Crystal; Symmetry; Case; Functional; Result
Ti3Co2PdSi3; Cm; -; r2SCAN meta-GGA; atomic volume 15 Å³/atom
Cu6AlGaPtO8; F-43m, no. 216; -; MACE-MPA-0 (machine-learned potential); ΔEf -0.9 eV atom⁻¹
Sn3HfS3Se5; P3m1, no. 156; +2% isotropic strain within the (0001) plane; HSE06 hybrid DFT; calculated energy band gap 1.4 eV
MnFeAu4Pd3; P-1, no. 2; P-1 ordering, 100% unlike pairs; r2SCAN meta-GGA; magnetization M 0.9 Bohr magnetons per atom